With hybrid DFT (HSE06), we obtain for Ni$_3$Cu$_5$Pt$_6$Co$_2$ (space group C2) (remark: doubtful: it includes the strain energy of another functional's geometry) a mixing energy relative to CoPt$_3$Ni$_4$ and CoPt$_3$Cu$_4$ in the Imm2 structure of 13.26 meV/atom.